Calculated properties

1. C6H12AgN2O8 in P-1, +1.2% biaxial strain in the (001) plane: r2SCAN+D3(BJ) average volume per atom 9.1 Å³ per atom
2. CuNi$_{2}$ in P-3m1, #164: revTPSS average volume per atom 10.6 Å³ per atom
3. ordered In$_{0.625}$Ga$_{0.375}$P$_{0.5}$As$_{0.5}$ in R3m, #160: r2SCAN average volume per atom 25.0 Å³ per atom
4. Ni$_{8}$CoFe$_{3}$ in Cmmm, #65, +1.5% biaxial strain in the (001) plane: MEAM (force field) average volume per atom 11.4 Å³ per atom
5. Ca$_{2}$AsN$_{3}$ in Cmc2$_{1}$, #36: PBEsol average volume per atom 15.0 Å³ per atom
6. SrAu2Ga2 in P4/nmm, at 4 GPa: PET-OMat-S (machine-learned potential) average volume per atom 21.0 Å³ per atom
7. Pt$_{4}$VSi$_{5}$ in P3m1, #156, +0.8% biaxial strain in the (0001) plane: HSE06 average volume per atom 16.1 Å³ per atom
8. PtPd$_{2}$Yb in P4/mmm, #123: LDA+SOC average volume per atom 15.9 Å³ per atom
9. ordered Hf$_{0.25}$Zr$_{0.75}$CoFeIn in P-43m, #215: r2SCAN average volume per atom 14.9 Å³ per atom
10. AgCoW$_{2}$ in Pmm2, #25: MACE-MPA-0 (machine-learned potential) average volume per atom 14.9 Å³ per atom
11. TlHg$_{2}$LiS$_{4}$ in I-42m, #121: r2SCANh average volume per atom 24.7 Å³ per atom
12. Rh$_{2}$YB$_{2}$C in I4/mmm, #139, at 20 GPa: LDA average volume per atom 11.0 Å³ per atom